Simulation summary

With LDA, we obtain for antipolar orthorhombic (Pbca) Hf0.5Zr0.5O2 co-doped with 6.25 cat.% Sr and 6.25 cat.% W (zero pressure, one Hf14Zr14Sr2W2O64 SQS) (remark: not checked against measurements) a ΔE relative to the polar Pca2_1 phase of -14.9 meV per formula unit.
With r²SCAN+rVV10, we obtain for aluminum-doped monoclinic ZrO2 (P21/c) with a dopant cation fraction of 12.5%, compensating oxygen vacancies at a site fraction of 3.12% and the dopants filling neighboring cation planes one by one along the polar phase's c direction (Zr28Al4O62 supercell, cell shape and volume relaxed to zero stress) (remark: not checked against measurements; the polar phase is strongly distorted; the monoclinic phase is strongly distorted) a ΔE relative to the polar Pca2_1 phase of -14.5 meV per formula unit.
With PBEsol, we obtain for Hf0.75Zr0.25O2 in the tetragonal P42/nmc structure with Mg replacing 6.25% of the cations, charge-balanced by vacancies on 3.12% of the O sites (zero pressure, one Hf23Zr7Mg2O62 SQS) (remark: the same calculation in r2SCAN+rVV10 missed its lab check; the tetragonal cell is distorted, and is tetragonal only on average) a ΔE relative to the polar Pca2_1 phase of 4.1 meV per formula unit.
Calculations on monoclinic P21/c Hf0.75Zr0.25O2 doped with 6.25% Ti on the cation sites (zero pressure, one Hf23Zr7Ti2O64 SQS) with HSE06 on r²SCAN+rVV10 geometries (remark: not checked against measurements) yield a ΔE relative to the polar Pca2_1 phase of -71.9 meV per formula unit.